First-principles data

When a freestanding sheet of SnBiSbS4 is calculated with PBEsol (remark: doubtful), the electron affinity is 5.29 eV.